{"formula": "InGaZnO4 quenched into the amorphous state at 3 K ps⁻¹", "case": "Ga atom (neighbours O at 1.81, 1.85 and 1.88 Å; nearest metal Ga at 2.55 Å; 1.89 Å from the defect) with the most spin in its sphere at an O vacancy (charge +1; the missing O was bonded to 3 Ga; nearest metals Ga at 1.9 Å, Ga at 1.9 Å, Ga at 2.2 Å, Ga at 2.9 Å and Zn at 3.4 Å)", "xc": "LAK on r2SCAN geometries", "remark": "a learned potential made the glass; this form is never the stable one in HSE06", "s-like net spin within the atom's PAW radius [electrons]": 0.077, "atomic p spin population (PAW sphere) [electrons]": 0.123, "d contribution to the atomic spin moment inside the PAW sphere [electrons]": 0.013}
{"formula": "amorphous Ga2O3", "case": "Ga atom (neighbours O at 1.84, 1.87, 1.91, 2.05 and 2.08 Å; nearest metal Ga at 2.97 Å; 3.73 Å from the defect) at an O vacancy (charge +1; the missing O was bonded to 3 Ga; nearest metals Ga at 1.7 Å, Ga at 1.7 Å, Ga at 1.8 Å, Ga at 3.7 Å and Ga at 3.7 Å)", "xc": "DFT (r2SCAN)", "remark": "a learned potential made the glass; this form is never the stable one in HSE06", "s-like net spin within the atom's PAW radius [electrons]": 0.003, "atomic p spin population (PAW sphere) [electrons]": 0.004, "d contribution to the atomic spin moment inside the PAW sphere [electrons]": 0.003}
{"formula": "amorphous In-Ga-Zn oxide (In:Ga:Zn = 1:1:2)", "case": "O atom (neighbours Zn at 1.87 Å (which has 3 O), Zn at 1.97 Å (4 O), In at 2.05 Å (6 O); 4.19 Å from the defect) at an O vacancy holding one H (charge 0; as H on metal; the missing O was bonded to 1 Ga and 2 Zn; nearest metals Ga at 1.8 Å, Zn at 2.1 Å, Zn at 2.7 Å, Zn at 2.8 Å and Zn at 3.7 Å)", "xc": "DFT (r2SCAN)", "remark": "a learned potential made the glass; it may ionize in a larger cell; this form is never the stable one in HSE06", "s-like net spin within the atom's PAW radius [electrons]": 0.006, "atomic p spin population (PAW sphere) [electrons]": 0.056}
{"formula": "amorphous In-Ga-Zn oxide (In:Ga:Zn = 5:1:6)", "case": "Zn atom (neighbours O at 1.95, 1.96 and 1.97 Å; H at 1.75 and 1.85 Å; nearest metal Zn at 3.01 Å; 1.75 Å from the defect) at an O vacancy holding two H (charge +1; as two H on metals; the missing O was bonded to 4 Zn; nearest metals Zn at 1.8 Å, Zn at 1.9 Å, Zn at 1.9 Å, Zn at 2.1 Å and Ga at 3.5 Å)", "xc": "LAK on r2SCAN geometries", "remark": "a learned potential made the glass; the structure isn't a minimum in HSE06; this form is never the stable one in HSE06", "s-like net spin within the atom's PAW radius [electrons]": -0.011, "atomic p spin population (PAW sphere) [electrons]": -0.008, "d contribution to the atomic spin moment inside the PAW sphere [electrons]": 0.071}
{"formula": "amorphous Ga-Zn mixed oxide with a molar Ga-to-Zn ratio of 2:1", "case": "Ga atom (neighbours O at 1.85, 1.87, 1.92 and 1.97 Å; nearest metal Ga at 2.92 Å; 2.21 Å from the defect) at an O vacancy (charge +1; the missing O was bonded to 3 Ga; nearest metals Ga at 1.6 Å, Ga at 1.9 Å, Ga at 2.2 Å, Zn at 3.4 Å and Ga at 3.5 Å)", "xc": "HSE06 on r2SCAN geometries", "remark": "a learned potential made the glass; this form is never the stable one in HSE06", "s-like net spin within the atom's PAW radius [electrons]": 0.001, "atomic p spin population (PAW sphere) [electrons]": 0.008, "d contribution to the atomic spin moment inside the PAW sphere [electrons]": 0.005}
{"formula": "amorphous In-Ga mixed oxide with a molar In-to-Ga ratio of 2:1", "case": "In atom (neighbours O at 2.09, 2.14, 2.18, 2.26 and 2.31 Å; nearest metal Ga at 3.18 Å; 2.24 Å from the defect) at an O vacancy (charge +1; the missing O was bonded to 2 In and 1 Ga; nearest metals Ga at 1.8 Å, In at 2.2 Å, In at 2.6 Å, In at 3.2 Å and In at 3.4 Å)", "xc": "LAK on r2SCAN geometries", "remark": "a learned potential made the glass; it may ionize in a larger cell; this form is never the stable one in HSE06", "s-like net spin within the atom's PAW radius [electrons]": 0.025, "atomic p spin population (PAW sphere) [electrons]": 0.020, "d contribution to the atomic spin moment inside the PAW sphere [electrons]": 0.009}
{"formula": "amorphous oxide with a metal composition of In:Ga:Zn = 1:3:2", "case": "Ga atom (neighbours O at 1.82, 1.92 and 1.96 Å; nearest metal Zn at 3.07 Å; 1.81 Å from the defect) with the most spin in its sphere at an O vacancy holding one H (charge 0; as H on metal; the missing O was bonded to 1 In, 1 Ga and 1 Zn; nearest metals Zn at 1.8 Å, Ga at 1.8 Å, In at 2.5 Å, Ga at 3.1 Å and Zn at 3.2 Å)", "xc": "DFT (r2SCAN)", "remark": "a learned potential made the glass; this form is never the stable one in HSE06", "s-like net spin within the atom's PAW radius [electrons]": 0.143, "atomic p spin population (PAW sphere) [electrons]": 0.113, "d contribution to the atomic spin moment inside the PAW sphere [electrons]": 0.005}
{"formula": "amorphous In-Zn oxide (In:Zn = 1:5)", "case": "O atom (neighbours Zn at 1.97 Å (which has 4 O), Zn at 1.97 Å (4 O), Zn at 1.98 Å (4 O), Zn at 2.02 Å (4 O); 2.38 Å from the defect) at interstitial H (charge 0; as H on metal; nearest metals Zn at 1.7 Å, Zn at 1.7 Å, Zn at 2.6 Å, Zn at 2.8 Å and Zn at 2.9 Å)", "xc": "HSE06 on r2SCAN geometries", "remark": "a learned potential made the glass; this form is never the stable one in HSE06", "s-like net spin within the atom's PAW radius [electrons]": 0.006, "atomic p spin population (PAW sphere) [electrons]": 0.113}